First-principles data

formula  symmetry  functional  total magnetic moment per atom [μ_B/atom]
NaLiGa4  Immm  r2SCAN+rVV10  0.00
magnesium iridium platinum arsenide Mg4Ir6PtAs6  Im-3m  r2SCAN meta-GGA  0.00
TiCu6Ga6 intermetallic  Immm  r2SCAN meta-GGA  0.00
cesium tantalum tungsten sulfide CsTaW3S8  P-6m2  r2SCAN+rVV10  0.00